Within r2SCAN+rVV10, t-Hf$_{0.5}$Zr$_{0.5}$O$_{2}$:Na (P42/nmc) with 6.25% Na on the cation sublattice and 4.69% charge-compensating V_O on the O sublattice (relaxed lattice parameters and positions (zero stress), one Hf$_{15}$Zr$_{15}$Na$_{2}$O$_{61}$ SQS, no configurational averaging) (remark: not checked against measurements; the tetragonal cell is distorted, and is tetragonal only on average) is found to have a mean optical permittivity of 4.75.